Computed values

W(110)/MoC(10$\bar{1}$0) (tungsten carbide type) was studied in r2SCAN+rVV10, where its reversible work per unit area to separate the interface into two free surfaces equals 6.13 J m⁻², its work of adhesion W$_{ad}$ (at most 2γ_metal) equals 6.13 J m⁻², its Young contact angle θ$_Y$ equals 55.5 ° and its interface distance d$_{int}$ equals 1.56 Å.

Within r2SCAN+rVV10 with HSE06 band edges, a LiO(11$\bar{2}$0) [P6$_3$/mmc]/CuGaS$_2$(110) [I$\bar{4}$2d] junction is found to have a VBM of LiO relative to CuGaS$_2$ of -1.57 eV and a CBM of LiO relative to CuGaS$_2$ of 0.605 eV.

a Co(10$\bar{1}$0) [P6$_3$/mmc] contact on LiF(100) [Fm$\bar{3}$m] was studied in r2SCAN+rVV10 with HSE06 band edges (remark: this method failed a lab check: a barrier's change between two metals on one substrate), where its n-SBH equals 6.07 eV and its p-SBH equals 5.78 eV.

Within r2SCAN+rVV10 with HSE06 band edges, a ZnTe(110) [F$\bar{4}$3m]/InGaAs$_2$(100) [P$\bar{4}$m2] [zincblende (110)] junction is found to have a VBM of ZnTe relative to InGaAs$_2$ of -0.265 eV and a CBM of ZnTe relative to InGaAs$_2$ of 1.21 eV.

Within r2SCAN+rVV10 with HSE06 band edges, the 2D heterostructure GaS/SnSe$_2$ is found to have a CBM of GaS relative to SnSe$_2$ of 1.52 eV.

LiBr(110) [Fm$\bar{3}$m] grown on Ag$_2$GeS$_3$(110) [Cmc2$_1$], lattice match 2 was studied in r2SCAN+rVV10, where its work per unit area to separate the interface into two free surfaces equals 0.350 J m⁻², its shortest interfacial contact distance equals 2.42 Å and its interfacial dipole shift equals -0.804 eV.

Within r2SCAN+rVV10, Co(10$\bar{1}$0) [P6$_3$/mmc] grown on GaPO$_4$(0001) [P3$_1$21], lattice match 2 is found to have a shortest interfacial contact distance of 1.96 Å and an interfacial dipole shift of -1.17 eV.

Within DFT-r2SCAN, Tc$_2$LuSiC (Cmcm) is found to have a bulk elastic modulus of 192 GPa.

Fm-3m Ca(110) on P4/mmm MnIr(110) was studied in r2SCAN+rVV10, where its work per unit area to separate the interface into two free surfaces equals 2.59 J m⁻², its shortest interfacial contact distance equals 2.93 Å and its contact potential difference equals -1.94 eV.

Within DFT-r2SCAN, Ta8CoSi3 (P4/nnc) is found to have a bulk elastic modulus of 232 GPa.

Hf(0001) [P6$_3$/mmc] grown on 4H SiC(0001)A, lattice match 2 was studied in r2SCAN+rVV10, where its shortest interfacial contact distance equals 2.02 Å and its interfacial dipole shift equals -0.658 eV.

KCl(100) [Fm$\bar{3}$m] grown on Bi$_{12}$SiO$_{20}$(100) [I23] was studied in r2SCAN+rVV10, where its work per unit area to separate the interface into two free surfaces equals 0.422 J m⁻², its shortest interfacial contact distance equals 2.54 Å and its interfacial dipole shift equals -0.456 eV.

Pm-3m PrCd(110) on F-43m BP(110) was studied in r2SCAN+rVV10 with HSE06 band edges (remark: this method failed a lab check: a barrier's change between two metals on one substrate; 4f levels left out), where its n-SBH equals 1.30 eV and its p-SBH equals 0.649 eV.

InF$_3$(10$\bar{1}$4) [R$\bar{3}$c] grown on ZnP$_2$(001) [P4$_3$2$_1$2] was studied in r2SCAN+rVV10, where its work per unit area to separate the interface into two free surfaces equals 1.08 J m⁻², its shortest interfacial contact distance equals 1.94 Å and its interfacial dipole shift equals 2.13 eV.

Cmc21 Si2N2O(100) on Cmc21 Zn2PN3(100), fit 2 was studied in r2SCAN+rVV10 with HSE06 band edges, where its VBM of Si$_2$N$_2$O relative to Zn$_2$PN$_3$ equals -1.22 eV and its CBM of Si$_2$N$_2$O relative to Zn$_2$PN$_3$ equals 1.22 eV.

a CaSe(100) [Fm$\bar{3}$m]/SrH$_2$(011) [Pnma] junction was studied in r2SCAN+rVV10 with HSE06 band edges, where its VBM of CaSe relative to SrH$_2$ equals 1.02 eV and its CBM of CaSe relative to SrH$_2$ equals -0.341 eV.